Calculated properties

At the HSE06 ΔSCF on r2SCAN+rVV10 geometries level, a C atom (in a molecule with no bond to the surface; bonded to 2 H and 2 C; 0.4 Å below the adsorbate-free surface's top heavy atom) of intact adsorbed BuSH on amorphous SiO2 surface with OH at an areal density of 4.1 nm⁻² (surface concentration Γ = 0.69 nm⁻²) (remark: its lab check passed, but had no case like this; one small patch, and a learned potential made the glass; the surface is metastable, as it has a lower form) shows a core-level C 1s binding energy (from the vacuum level of the adsorbate-free surface, calibrated to one measured line) of 290.37 eV.
At the r2SCAN ΔSCF on r2SCAN+rVV10 geometries level, a C atom (in C6H14NSi; bonded to H, N and 2 C; one of 2 alike) of reacted SiH3(NiPr2) (split into C6H14NSi (on O and Ru) and 3 × H (on Ru)) on Ru(0001)-p(2×2)-O (θ = 1/4, hcp sites) (surface concentration Γ = 0.99 nm⁻²) (remark: its lab check passed, but had no case like this; other products may be lower; the hole is probably overscreened in this small cell) shows a core-level C 1s binding energy (from the Fermi level, calibrated to one measured line) of 285.59 eV.